{"compound": "an extra Mo atom in amorphous GeO2", "system": "charge +2, Fermi level at mid-gap, mean over cells' lowest sites", "method": "r²SCAN", "remark": "not checked against measurements; a learned potential made the glass", "formation energy with μ_Mo = E(bulk Mo) [eV]": -0.47, "dissolution energy with respect to a free Mo atom [eV]": -6.09}
{"compound": "organosilicate glass (SiCOH) with one methyl group to each Si (modelled as Si22C22O33H66)", "system": "one HCl molecule, at one cell's lowest site, centred 2.69 Å from the nearest atom of the undisturbed glass, closest contact H to O 1.84 Å", "method": "rev-vdW-DF2 on r2SCAN+rVV10 geometries", "remark": "not checked against measurements; the glass is a bond-switching model", "E_sol (vs. free gas, < 0 if bound) [eV]": -0.46}